When the initially bare monoclinic HfO2 (-111) surface after exchanging 1.5 O nm⁻² for 2 Cl apiece (1.31 nm² supercell) is calculated with r2SCAN+rVV10, the mean Bader charge before modification of surface Hf bonded to 1 Cl of the added atoms is 2.69 e, the avg. Bader partial charge, surface Hf carrying 1 added Cl, after modification is 2.69 e, the mean interatomic distance, prior to modification, along the Hf–O back bonds that stay intact, for surface Hf binding 1 added Cl is 2.153 Å and the post-modification average Hf–O back-bond distance (unbroken bonds) at surface Hf sites with 1 added Cl is 2.141 Å. When initially bare Si(100), with buckled dimers (p(2×2)), after adsorbing 16.9 F per nm² (1.18 nm² cell) is calculated with r2SCAN+rVV10 (remark: a rebuilt layer, which a real surface needn't reach), the ⟨q_Bader⟩ before modification, lifted surface Si bonded to 3 added F is -0.35 e, the mean Bader charge on the modified surface, lifted Si bonded to 3 added F is 2.46 e, the average length of the intact Si–Si back bonds before surface modification, for a lifted surface Si that binds 3 added F is 2.332 Å and the bond length d_avg after modification (unbroken backbonds to Si neighbors, lifted surface Si coordinated to 3 added F) is 2.367 Å.